Simulation summary

Compound, Space group, Case, Functional, Remark, γ_surf [J m-2]
Cs5CuBi2, R-3m, "(10-10) surface, 9.3 Å film", optB88-vdW, doubtful: it includes the strain energy of another functional's geometry, 0.34
ScPtIn2(1 0 0) slab, "I4/mmm, #139", 4.5-Å-thick slab, r2SCAN+SOC, doubtful: it includes the strain energy of another functional's geometry, 0.99
Pd2CuAl3, P4/mmm, "(101) surface, 8.6 Å film", rev-vdW-DF2, doubtful: it includes the strain energy of another functional's geometry, 1.83
inverse trirutile Cr2WO6, P42/mnm, "(100) surface, 6.8 Å film", r²SCAN, not the ground state, 1.49
Na4TlI5(0 1 0) slab, "Immm, #71", 6.6-Å-thick slab, GGA-PBEsol, -, 0.09
FePd2Au(1 1 0) slab, "P4/mmm, #123", 7.8-Å-thick slab, HSE, doubtful: it includes the strain energy of another functional's geometry, 1.33
YAg8(1 1 0) slab, "I4/mmm, #139", 12.4-Å-thick slab, r²SCAN, -, 0.93
LuAuIn(10-10) slab, "P-62m, #189", 13.3-Å-thick slab, HSE, doubtful: it includes the strain energy of another functional's geometry, 1.37
HgPbO3, R-3, "(11-20) surface, 5.8 Å film", SCAN, doubtful: it includes the strain energy of another functional's geometry, 0.66
Sc4Ir3(0001) slab, "R-3m, #166", 21.9-Å-thick slab, PET-OMat-S (machine-learned potential), -, 0.97
PdNiAuIn2, P3m1, "(11-20) surface, 8.7 Å film", HISS, doubtful: it includes the strain energy of another functional's geometry, 1.09
SnTe3(1 0 0) slab, "P4/nmm, #129", 8.8-Å-thick slab, PBEsol+D3, doubtful: it includes the strain energy of another functional's geometry, 0.56
La3RhAl3Sn2(10-10) slab, "P-62m, #189", 19.3-Å-thick slab, r2SCAN+SOC, doubtful: it includes the strain energy of another functional's geometry, 0.85
TaNb6Ru7(1 1 0) slab, "C2/m, #12", 8.5-Å-thick slab, BEEF-vdW, doubtful: it includes the strain energy of another functional's geometry, 2.65
Mg2SeTe(11-20) slab, "P3m1, #156", 13.2-Å-thick slab, SevenNet-0 (machine-learned potential), -, 0.31
Ru2PtNiAl4(11-20) slab, "R-3m, #166", 4.2-Å-thick slab, r²SCAN, -, 2.15
GeO2, Pna21, "(010) surface, 7.2 Å film", HSEsol, doubtful: it includes the strain energy of another functional's geometry, 1.64
TiNb2Mo6, P-1, "(010) surface, 13.3 Å film", r²SCAN, -, 2.76
SrFe2P2(1 0 1) slab, "I4/mmm, #139", 7.1-Å-thick slab, GGA-PBEsol, -, 1.74
Au4Ag5In, C2/m, "(100) surface, 7.2 Å film", HSE12, doubtful: it includes the strain energy of another functional's geometry, 0.96
GdAgSi(10-10) slab, "P-62m, #189", 12.1-Å-thick slab, r²SCAN, -, 1.49
HfZr2C3(10-10) slab, "P-3m1, #164", 8.5-Å-thick slab, r2SCAN+rVV10+SOC, -, 4.25
Ta5W6Mo(0 0 1) slab, "Immm, #71", 13.5-Å-thick slab, GGA-PBEsol, -, 3.22
La2ZnIn, P4/mmm, "(110) surface, 13.3 Å film", r2SCAN+SOC, -, 0.86